DFT results

K2PdS2 (space group No. 71) / r2SCAN+rVV10 / bulk modulus: 41 GPa
ZnIn2GeAs4 (space group I-42m) / r2SCAN+rVV10 / bulk modulus: 65 GPa
Mg8Ag (space group No. 63) / r2SCAN meta-GGA / bulk modulus: 45 GPa
MgZn3Se4 (space group No. 121) / r2SCAN+rVV10 / bulk modulus: 63 GPa
α-Hf / r2SCAN meta-GGA / bulk modulus: 111 GPa [lab value: bulk modulus = 109 GPa (hcp)]
LiPtIn4 (space group I4/mcm) / r2SCAN meta-GGA / bulk modulus: 66 GPa
NiInSb (space group No. 216) / DFT-LDA / bulk modulus: 104 GPa
Sn2Te5 (space group No. 12) / r2SCAN meta-GGA / bulk modulus: 27 GPa
Ca2Sc2Sn2O (space group No. 139) / r2SCAN+rVV10 / bulk modulus: 66 GPa
YMg3Rh (space group No. 11) / r2SCAN meta-GGA / bulk modulus: 56 GPa
Rh3Te4 (space group C2/m) / r2SCAN+rVV10 / bulk modulus: 98 GPa
Sr4GeI4 (space group No. 12) / r2SCAN+rVV10 / bulk modulus: 18 GPa
GeSeS (space group No. 14) / r2SCAN+rVV10 / bulk modulus: 18 GPa
CuAu2SbTe4 (space group I-42m) / r2SCAN+rVV10 / bulk modulus: 58 GPa
Cs2HfO3 (space group Cmcm) / r2SCAN meta-GGA / bulk modulus: 48 GPa
Pd3Se8 (space group R-3) / r2SCAN meta-GGA / bulk modulus: 62 GPa